Crystal & Space group & System & Theory & Remark & Result \\
\hline
BOs$_{6}$Si$_{2}$ & #189 & - & DFT-PBEsol & - & electronic DOS in a window of about ±0.2 eV centered on the Fermi energy 0.623 states/eV per atom \\
B$_{2}$V$_{3}$ & #127 & -0.8% equibiaxial strain in (001) & DFT-r2SCAN & - & electronic DOS in a window of about ±0.2 eV centered on the Fermi energy 0.324 states/eV per atom; energy relative to the unstrained structure 2.441 meV/atom; average in-plane stress (tensile positive) -5.064 GPa \\
infinite-layer LaNiO$_{2}$ & - & under uniaxial strain of +1.6% in the [001] direction & optPBE-vdW & - & electronic DOS in a window of about ±0.2 eV centered on the Fermi energy 0.321 states/eV per atom; average electron speed at the Fermi level 4.653 10⁵ m/s; electron spin polarization in an energy window around E$_{F}$ -13.81 %; highest spin magnetic moment among all atomic sites 0.151 μ_B \\
In6Al2O & Fm-3m & - & DFT-PBEsol & - & electronic DOS in a window of about ±0.2 eV centered on the Fermi energy 0.471 states/eV per atom \\
Cu$_{2}$Se$_{4}$Si & #121 & - & BEEF-vdW & - & electronic DOS in a window of about ±0.2 eV centered on the Fermi energy 0.819 states/eV per atom \\
CoPbRh$_{2}$ & #139 & - & PBEsol+SOC & - & electronic DOS in a window of about ±0.2 eV centered on the Fermi energy 1.120 states/eV per atom; highest spin magnetic moment among all atomic sites 1.717 μ_B; maximum absolute local orbital moment 0.147 μ_B \\
Ni$_{7}$V$_{2}$ & #12 & - & DFT-r2SCAN & - & electronic DOS in a window of about ±0.2 eV centered on the Fermi energy 0.911 states/eV per atom \\
Ag$_{2}$Au$_{5}$Fe & #139 & - & vdW-DF-C09 & - & electronic DOS in a window of about ±0.2 eV centered on the Fermi energy 0.654 states/eV per atom; electron spin polarization in an energy window around E$_{F}$ -59.50 %; highest spin magnetic moment among all atomic sites 3.063 μ_B \\
Pd$_{2}$Zn$_{3}$ & #164 & +2% equibiaxial strain in (0001) & SCAN & - & electronic DOS in a window of about ±0.2 eV centered on the Fermi energy 0.350 states/eV per atom \\
Ca$_{2}$HfO$_{6}$Ta & #146 & - & MS-PBEl & - & electronic DOS in a window of about ±0.2 eV centered on the Fermi energy 0.298 states/eV per atom \\
Ag$_{7}$In$_{3}$ & #12 & - & vdW-DF2 & doubtful & electronic DOS in a window of about ±0.2 eV centered on the Fermi energy 0.278 states/eV per atom \\
MgMnSi & #129 & - & DFT-HSE06 & - & electronic DOS in a window of about ±0.2 eV centered on the Fermi energy 0.287 states/eV per atom; electron spin polarization in an energy window around E$_{F}$ -17.16 %; highest spin magnetic moment among all atomic sites 4.147 μ_B \\
Al$_{2}$TaZn & #123 & - & MS2 & - & electronic DOS in a window of about ±0.2 eV centered on the Fermi energy 0.445 states/eV per atom; average electron speed at the Fermi level 5.958 10⁵ m/s; relative energy vs. the I4/mmm polymorph 24.26 meV/atom \\
AsGa$_{4}$NP$_{2}$ & #156 & under an applied pressure of 7.5 GPa & MS2 & - & electronic DOS in a window of about ±0.2 eV centered on the Fermi energy 0.049 states/eV per atom \\
GeInP & #186 & - & DFT-PBEsol & - & electronic DOS in a window of about ±0.2 eV centered on the Fermi energy 0.430 states/eV per atom \\
Ag$_{2}$Pd$_{4}$Zn & #71 & keeping the Pd$_{4}$Ag$_{2}$Hg lattice & DFT-r2SCAN & - & electronic DOS in a window of about ±0.2 eV centered on the Fermi energy 0.557 states/eV per atom \\
TiPdNi2Ge2 & P4mm & - & DFT-HSE06 & - & electronic DOS in a window of about ±0.2 eV centered on the Fermi energy 0.328 states/eV per atom; electron spin polarization in an energy window around E$_{F}$ -3.82 %; G$_{VRH}$ 50.65 GPa; Young's modulus (Voigt–Reuss–Hill average) 137.1 GPa; C$_{11}$ 214.3 GPa; C$_{12}$ 117.2 GPa \\
C$_{3}$OTi$_{4}$ & #65 & - & PBEsol+U & - & electronic DOS in a window of about ±0.2 eV centered on the Fermi energy 0.318 states/eV per atom \\
Cu2Ge2SSe3 & I4/mmm & at 4 GPa & DFT-PBEsol & - & electronic DOS in a window of about ±0.2 eV centered on the Fermi energy 0.466 states/eV per atom \\
SnTe$_{4}$Y$_{4}$ & #12 & +1.5% equibiaxial strain in (100) & DFT-r2SCAN & - & electronic DOS in a window of about ±0.2 eV centered on the Fermi energy 0.049 states/eV per atom; energy relative to the unstrained structure 3.218 meV/atom; average in-plane stress (tensile positive) 1.058 GPa \\
IrO$_{6}$Sr$_{3}$ & #225 & - & vdW-DF-C09 & - & electronic DOS in a window of about ±0.2 eV centered on the Fermi energy 0.537 states/eV per atom; electron spin polarization in an energy window around E$_{F}$ 13.56 %; highest spin magnetic moment among all atomic sites 0.989 μ_B \\
MoTa$_{7}$ & #139 & +1.5% biaxial strain in (001), no Poisson relaxation & DFT-r2SCAN & - & electronic DOS in a window of about ±0.2 eV centered on the Fermi energy 1.178 states/eV per atom; energy relative to the unstrained structure 10.34 meV/atom; average in-plane stress (tensile positive) 6.227 GPa \\
Al$_{6}$MoW$_{2}$ & #21 & under an applied pressure of 6 GPa & DFT-HSE06 & - & electronic DOS in a window of about ±0.2 eV centered on the Fermi energy 0.496 states/eV per atom \\
In$_{4}$N$_{2}$PSb & #160 & - & rev-vdW-DF2 & - & electronic DOS in a window of about ±0.2 eV centered on the Fermi energy 0.206 states/eV per atom \\